* zircon-type ZrSiO4: r2SCAN hole polaron level above the VBM 1.26 eV, self-trapped hole (STH) binding energy 0.324 eV
* double perovskite TaScBa2O6 (Fm-3m, No. 225): r2SCAN hole polaron level above the VBM 1.26 eV, self-trapped hole (STH) binding energy 0.332 eV
* MoHfO5 (C2/c, No. 15): r2SCAN hole polaron level above the VBM 1.95 eV, self-trapped hole (STH) binding energy 0.74 eV
* Sc6TeO12 (R-3): r2SCAN hole polaron level above the VBM 1.92 eV, self-trapped hole (STH) binding energy 0.67 eV, STH level depth on oxygen 1.92 eV